Simulation summary

Task: estimate the Slack's formula on r2SCAN's elastic constants result for the platinum titanium oxide Pt2TiO6 [C2/m].
Answer: lattice thermal conductivity at 300 K from the Slack model 3.3 W/(m·K)